DFT results

[DFT-r2SCAN] amorphous-phase InGaZnO₄, O atom (bonded to 2 Ga and 1 Zn; 3.23 Å from the defect) at an O vacancy (charge 0; the missing O was bonded to 2 In, 1 Ga and 1 Zn; nearest metals In at 1.9 Å, Zn at 2.0 Å, Ga at 2.0 Å, In at 2.1 Å and Zn at 3.3 Å) (remark: not checked against measurements; a learned potential made the glass; with the core hole its sign may differ): initial-state oxygen 1s core-electron binding energy minus its mean value in the film without defects = -0.38 eV, change in the atom's initial-state O 1s binding energy on introducing the defect = -0.36 eV